Calculated properties

* Mn1 O6 Pd1 Ru1 (C2/c, #15): r2SCAN+U elastic constant (C11) 290 GPa, elastic constant (C12) 124 GPa, elastic constant (C13) 126 GPa, elastic constant (C22) 348 GPa, elastic constant (C23) 121 GPa, elastic constant (C33) 206 GPa
* Al4 Co1 Cu1 Ni2 (R-3m, #166): r²SCAN net magnetic moment 0.00 μB per atom